Computed values

We ran ωB97X-D3(BJ) on gaseous TiH (name: titanium monohydride) and found that its zero-point vibrational energy is 0.092 eV and its harmonic frequency ω$_e$ is 1491 cm-1.